First-principles data

Calculations on HfZrNbS₆ (Cm, No. 8) with PBE+D3(BJ) yield an a of 12.95 angstrom, a b-axis lattice constant of 3.503 angstrom, a length of lattice vector c of 8.360 angstrom, a density of 5.037 g/cm^3, a nearest-neighbor distance averaged over all atoms of 2.500 angstrom and an interaxial angle β in the conventional cell of 105.1 °.
With GGA-PBE, we obtain for an In_Ge center (next to 1 Ge, 4 Mo, 1 Nb and 4 Si) in NbMoGe₂Si₂ (Pm, No. 6) (doped with 12.5% indium) an a of 6.389 angstrom, a b-axis lattice constant of 3.430 angstrom, a length of lattice vector c of 8.797 angstrom, a mean distance between the dopant and its 10 nearest neighbours of 2.861 angstrom and a relative change in mean atomic volume of 1.976 %.
Calculations on a Ta_Zr center in HfZr₂Ti₂N₅ (C2/m, No. 12) (doped with 16.7% tantalum) with GGA-PBEsol yield an a of 10.36 angstrom, a b-axis lattice constant of 3.117 angstrom, a length of lattice vector c of 7.618 angstrom, a mean distance between the dopant and its 6 nearest neighbours of 2.197 angstrom and a relative change in mean atomic volume of -0.872 %.
Calculations on a Se_N center in Ge₃N₄ (I4̄3d, No. 220) (1 out of 16) with GGA-PBEsol yield an a of 6.952 angstrom, a mean distance between the dopant and its 3 nearest neighbours of 2.338 angstrom and a relative change in mean atomic volume of 6.454 %.
Calculations on Ag substituting for Zn in chalcopyrite ZnGeAs2 (I-42d) (under +3% of biaxial strain in the (001) plane, 12.5% Ag) with GGA-PBEsol yield an a of 5.829 angstrom, a length of lattice vector c of 10.91 angstrom, a mean distance between the dopant and its 4 nearest neighbours of 2.520 angstrom and a relative change in mean atomic volume of 0.345 %.
With GGA-PBE, we obtain for PbCdSSe (R3m, No. 160) an a of 4.139 angstrom and a length of lattice vector c of 20.28 angstrom.
With r²SCAN, we obtain for P substituting for O in HCdOCl (P63mc) (1 in 8) an a of 3.717 angstrom, a length of lattice vector c of 10.74 angstrom, a d_avg (doped site to nearest atom) of 1.396 angstrom and a relative change in mean atomic volume of 6.255 %.
With GGA-PBEsol, we obtain for Hg substituting for Ga in InGaAl2N4 (Pm) (1 in 4) an a of 5.285 angstrom, a b-axis lattice constant of 3.239 angstrom, a length of lattice vector c of 5.666 angstrom, a mean distance between the dopant and its 4 nearest neighbours of 2.264 angstrom and a relative change in mean atomic volume of 2.443 %.
With GGA-PBE, we obtain for Au substituting for Mg in MgZnO2 (P-4m2) (25% Au) an a of 3.351 angstrom, a length of lattice vector c of 4.545 angstrom, a mean distance between the dopant and its 4 nearest neighbours of 2.259 angstrom and a relative change in mean atomic volume of 3.983 %.
With GGA-PBEsol, we obtain for a Cl_C center (next to 3 Hf and 3 Zr) in Hf₂Zr₂C₃N (R3̄m, No. 166) (1 out of 12) an a of 3.293 angstrom, a length of lattice vector c of 32.12 angstrom, a mean distance between the dopant and its 6 nearest neighbours of 2.491 angstrom and a relative change in mean atomic volume of 2.144 %.
Calculations on Pd substituting for Rh (next to 6 Rh and 6 Ti) in Ti3Rh5 (Pbam) (5% Pd) with GGA-PBE yield an a of 5.417 angstrom, a b-axis lattice constant of 10.53 angstrom, a length of lattice vector c of 4.114 angstrom, a mean distance between the dopant and its 12 nearest neighbours of 2.799 angstrom and a relative change in mean atomic volume of 0.293 %.
Calculations on YAgSi (P6̄2m, No. 189) with GGA-PBEsol yield an a of 6.941 angstrom, a length of lattice vector c of 4.157 angstrom, a density of 6.460 g/cm^3, a nearest-neighbor distance averaged over all atoms of 2.745 angstrom and a shortest interatomic distance d_min of 2.656 angstrom.